First-principles data

Task: estimate the DFT-r2SCAN result for tetragonal Cs$_2$BaTa$_2$O$_7$ [I4/mmm, no. 139].
Answer: hole mass (in the ab plane) 2.2 m_e

Task: estimate the r²SCAN+rVV10 result for Cm4O3Br4 [Pmm2].
Answer: sizes of spin moments (with spin-orbit coupling, Cm) 6.15 μB

Task: estimate the DFT-r2SCAN result for hexagonal La$_2$AgAuSi$_2$ [P-6m2, no. 187].
Answer: elastic constant (C11) 171 GPa, elastic constant (C12) 58.6 GPa, elastic constant (C13) 60.1 GPa, elastic constant (C33) 106 GPa and elastic constant (C44) 42.3 GPa

Q: What does DFT-r2SCAN give for MgZrPd2Sb2 [I-42d]?
A: The electron mass (in the ab plane) is 0.51 m_e and the electron mass (along c) is 9.0 m_e.